First-principles data

crystal & symmetry & system & functional & remark & result \\
\hline
calcium zirconium selenide Ca$_6$ZrSe$_8$ & Fm$\bar{3}$m & neutral Se vacancy defect (Vac$_{\mathrm{Se}}$) (6-fold site), supercell size: 30 atoms & r2SCAN+D3(BJ) & - & total spin moment per cell 0.000 Bohr magnetons; maximum spin magnetic moment on a single atom 0.000 Bohr magnetons \\
TaRu3 & P63/mmc & neutral Ru vacancy, 24-atom cell & HSE06 & - & DOS within ~0.4 eV of E$_F$ 0.786 states/eV per atom \\
Hf$_2$Mo$_4$CN$_5$ & C2 & neutral Hf vacancy defect (Vac$_{\mathrm{Hf}}$), supercell size: 36 atoms & r2SCAN & - & DOS within ~0.4 eV of E$_F$ 0.326 states/eV per atom \\
magnesium lanthanum nickel arsenide MgLaNi$_2$As$_2$ & C2/m & Cd-for-Mg substitution (Cd$_{\mathrm{Mg}}$), 1/4 substitution & r2SCAN & - & DOS within ~0.4 eV of E$_F$ 0.476 states/eV per atom \\
intermetallic Au$_2$Al (0 0 1) surface & I4$_1$/amd & 22.8 Å thick & v2-sregTM & doubtful & electron work function 4.61 eV \\
palladium copper selenide Pd$_3$CuSe$_6$ & R3 & - & r2SCAN+rVV10 & - & DOS within ~0.4 eV of E$_F$ 0.417 states/eV per atom \\
IrSbS (0 1 0) surface & Pca2$_1$ & 6.0 Å thick & HSE06 & - & ⟨d$_{NN}$⟩ 2.348 Å; height difference between the highest and lowest nuclei in the film 4.410 Å; shortest nearest-neighbor distance 2.257 Å \\
magnesium chromium manganese sulfide Mg$_2$CrMn$_3$S$_8$ & R$\bar{3}$m & As-for-S substitution (As$_{\mathrm{S}}$) (next to 1 Mg and 3 Mn), 1/16 substitution & LDA & doubtful: it includes the strain energy of another functional's geometry & substitution energy E$_{sub}$ -0.96 eV \\
ScZrPd4Ga2 & P-6m2 & neutral Zr interstitial, 32-atom cell, from the pure elements & r2SCAN & - & formation energy 0.53 eV \\
SrAg3Al2 & P6/mmm & - & vdW-DF2 & - & DOS within ~0.4 eV of E$_F$ 0.500 states/eV per atom \\
Ge$_{13}$Si$_3$ & R3m & Pb-for-Ge substitution (Pb$_{\mathrm{Ge}}$) (site 9 of 13), 1/39 substitution & HSE06 & - & substitution energy E$_{sub}$ 1.00 eV \\
copper gallium telluride CuGa$_2$Te$_4$ & - & (101) thin film, around 10 Å in thickness, indices relative to the ordered structure's axes & AM05 & - & DOS within ~0.2 eV of E$_F$ 0.552 states/eV per atom \\
lanthanum copper oxide La$_4$Cu$_2$O & I4/mmm & F-for-O substitution (F$_{\mathrm{O}}$), 1/5 substitution & PBEsol & - & DOS within ~0.4 eV of E$_F$ 0.817 states/eV per atom \\
Sn$_2$GeSi (0 1 0) surface & P2$_1$/m & 6.4 Å thick hydrogen-passivated film & r2SCAN & - & ionization energy 4.83 eV \\
niobium palladium silicide Nb$_2$PdSi$_2$ & P4/mbm & - & HSE06 & doubtful: it includes the strain energy of another functional's geometry & formation energy -0.71 eV per atom \\
AcBr$_2$I & Cmcm & - & MACE-MPA-0 (machine-learned potential) & - & B$_0$ 20 GPa \\